Calculated properties

orthorhombic MnInGaAlO$_6$ (space group Pna2$_1$) by r²SCAN → maximum local magnetic moment 3.09 μB, net magnetization 0.00 T, magnetic energy difference ΔE = E$_{other}$ − E$_{FM}$ (lowest-energy other order) -11 meV per magnetic atom
orthorhombic Sr$_2$Th$_4$H$_{13}$ (space group Pmmm), (0 1 0)-oriented surface by r²SCAN → surface energy 0.90 J/m2
AgNiFeSnO5 (space group Pca21) by r²SCAN+U → magnetization M 0.00 Bohr magnetons per atom
orthorhombic La$_3$RuIn (space group Pnma) by r²SCAN → bulk modulus B$_0$ 46 GPa